## Ti-Ru compound Ti$_{3}$Ru (space group Immm)
optB86b-vdW results
volume per atom: 15.4 Å³/atom

## GaAlPSb (space group P-4m2)
r²SCAN results
lattice parameter a: 4.103 Å
lattice constant c: 11.64 Å
density: 4.228 g/cc
average nearest-neighbour interatomic distance: 2.471 Å
d$_{min}$(Sb–first shell): 2.602 Å
longest Sb bond length in the first coordination shell: 2.618 Å